pristine Pt(111), ordered monolayer of the phosphonic acid C10H6F17O3P (R-PO(OH)2 → RPO3* + H2, R = 1H,1H,2H,2H-perfluorodecyl), 3 molecules per nm², 1 per cell
functional: rev-vdW-DF2
remark: not checked against measurements
grafting energy per molecule from the vapour onto the ungrafted surface (favourable when negative): -0.46 eV
ΔE_rxn per unit area (vs uncoated surface + gas, negative if exothermic): -1.4 eV/nm²
bare-surface work function Φ0: 5.98 eV

bare monoclinic ZrO2(001), ordered monolayer of the carboxylic acid C9H18O2 (R-COOH → RCOO* + H*, R = octyl, H* on a surface anion), 2.48 molecules per nm², 2 per cell
functional: optB88-vdW on rev-vdW-DF2 geometries
remark: not checked against measurements; the surface may rebuild to a lower form; includes a rearrangement of the surface
grafting energy per molecule from the vapour onto the ungrafted surface (favourable when negative): -3.26 eV

pristine Ru(0001), ordered monolayer of the thiol C6H5F9S (R-SH → RS* + ½ H2, R = 1H,1H,2H,2H-perfluorohexyl), 2.27 molecules per nm², 1 per cell
functional: BEEF-vdW on rev-vdW-DF2 geometries
remark: not checked against measurements
grafting energy per molecule from the vapour onto the ungrafted surface (favourable when negative): -2.17 eV
bare-surface work function Φ0: 5.23 eV

pristine Ta(110), ordered monolayer of the alcohol C10H5F17O (R-OH → RO* + ½ H2, R = 1H,1H,2H,2H-perfluorodecyl), 2.61 molecules per nm², 1 per cell
functional: BEEF-vdW on rev-vdW-DF2 geometries
remark: not checked against measurements
grafting energy per molecule from the vapour onto the ungrafted surface (favourable when negative): -2.79 eV
bare-surface work function Φ0: 5.01 eV

bare Ir(111), ordered monolayer of the phosphonic acid C6H2F5O3P (R-PO(OH)2 → RPO3H* + ½ H2, R = pentafluorophenyl), 3.14 molecules per nm², 2 per cell
functional: optB88-vdW on rev-vdW-DF2 geometries
remark: not checked against measurements; a thicker slab probably binds a little more strongly
grafting energy per molecule from the vapour onto the ungrafted surface (favourable when negative): -1.83 eV

bare Cu(110), ordered monolayer of the thiol C8H18S (R-SH → RS* + ½ H2, R = octyl), 3.72 molecules per nm², 1 per cell
functional: BEEF-vdW on rev-vdW-DF2 geometries
remark: not checked against measurements; without the metal adatoms that real thiolates bind; a thicker slab binds a little more weakly
grafting energy per molecule from the vapour onto the ungrafted surface (favourable when negative): -1.60 eV

pristine Co(0001), ordered monolayer of the phosphonic acid C12H11O3P (R-PO(OH)2 → RPO3H* + ½ H2, R = biphenyl-4-yl), 3.17 molecules per nm², 1 per cell
functional: optB88-vdW on rev-vdW-DF2 geometries
remark: not checked against measurements
grafting energy per molecule from the vapour onto the ungrafted surface (favourable when negative): -2.72 eV

pristine Rh(111), ordered monolayer of the phosphonic acid C10H6F17O3P (R-PO(OH)2 → RPO3* + H2, R = 1H,1H,2H,2H-perfluorodecyl), 3.22 molecules per nm², 2 per cell
functional: r2SCAN+rVV10 on rev-vdW-DF2 geometries
remark: not checked against measurements
grafting energy per molecule from the vapour onto the ungrafted surface (favourable when negative): -1.89 eV
bare-surface work function Φ0: 5.24 eV

bare tetragonal SrTiO3(001), SrO-ended, ordered monolayer of the carboxylic acid C9H18O2 (R-COOH → RCOO* + H*, R = octyl, H* on a surface anion), 3.3 molecules per nm², 1 per cell
functional: optB88-vdW on rev-vdW-DF2 geometries
remark: not checked against measurements
grafting energy per molecule from the vapour onto the ungrafted surface (favourable when negative): -3.24 eV

bare rutile GeO2(110), ordered monolayer of the amine C10H6F17N (R-NH2 → RNH2*, R = 1H,1H,2H,2H-perfluorodecyl), 2.8 molecules per nm², 1 per cell
functional: rev-vdW-DF2
remark: not checked against measurements; sensitive to the slab's thickness
grafting energy per molecule from the vapour onto the ungrafted surface (favourable when negative): -2.47 eV
ΔE_rxn per unit area (vs uncoated surface + gas, negative if exothermic): -6.9 eV/nm²

pristine (10-10) face of GaN, ordered monolayer of the thiol C7H8S (R-SH → RS* + H*, R = benzyl, H* on a surface anion), 2.43 molecules per nm², 2 per cell
functional: r2SCAN+rVV10 on rev-vdW-DF2 geometries
remark: not checked against measurements
grafting energy per molecule from the vapour onto the ungrafted surface (favourable when negative): -3.44 eV

pristine Ag(111), ordered monolayer of the phosphonic acid C6H7O3P (R-PO(OH)2 → RPO3H* + ½ H2, R = phenyl), 4.63 molecules per nm², 2 per cell
functional: optB88-vdW on rev-vdW-DF2 geometries
remark: not checked against measurements
grafting energy per molecule from the vapour onto the ungrafted surface (favourable when negative): -1.77 eV